Calculated properties

bixbyite indium sesquioxide, Hf–Mg defect pair (Hf_In–Mg_In), charge +1, spin 1/2, on the In site with 6 O at a mean 2.18 Å and the In site with 6 O at a mean 2.19 Å, about C1 symmetry, nucleus: In with 6 O at 2.13 to 2.19 Å, 2.19 Å from the atom with the most spin
functional: PBEsol on HSE06 geometries
CQ(¹¹⁵In): -83.8 MHz
local spin population from Voronoi analysis: -0.006 electrons